We ran one-shot HSE06 on r2SCAN+rVV10 orbitals and geometries on a Pca2_1 HfO<sub>2</sub> (001) slab in vacuum (3 cation layers) (polar axis c, with 1 × (OH⁻ added on the positive face and H⁺ added on the negative face) per 26 Å² cell) (remark: this method missed its lab check; sensitive to the arrangement of H; the k-mesh can miss a band edge) and found that its ionisation energy (from the bulk band edge, polarization's positive face) is 7.75 eV and its ionisation energy (from the bulk band edge, polarization's negative face) is 7.99 eV.

When a vacuum-separated Hf<sub>0.5</sub>Zr<sub>0.5</sub>O<sub>2</sub> (010) slab containing 6 cation layers and constructed from the monoclinic structure (space group P21/c) (Hf and Zr in alternate planes, with 1 × (O replaced by 2 F) on each face per 27 Å² cell) is calculated with r2SCAN+rVV10 (remark: not checked against measurements; the k-mesh can miss a band edge), the ionisation energy (face with the higher vacuum level) is 8.36 eV, the ionisation energy (face with the lower vacuum level) is 8.09 eV, the electron affinity (face with the higher vacuum level) is 3.86 eV, the electron affinity (face with the lower vacuum level) is 3.59 eV and the theoretical band gap (counting any surface states) is 4.50 eV.

When a Pca2_1 ZrO<sub>2</sub> (111) slab in vacuum (2 cation layers) (polar axis c, in-plane lattice relaxed, with areas as cut, bare, faces named by its polarization as cut) is calculated with r2SCAN+rVV10 (remark: not checked against measurements; the film left that phase as it relaxed, and what it became depends on the search; the k-mesh can miss a band edge), the ionisation energy (polarization's positive face) is 7.46 eV, the ionisation energy (polarization's negative face) is 7.81 eV, the electron affinity (polarization's positive face) is 2.84 eV, the electron affinity (polarization's negative face) is 3.19 eV and the theoretical band gap (counting any surface states) is 4.62 eV.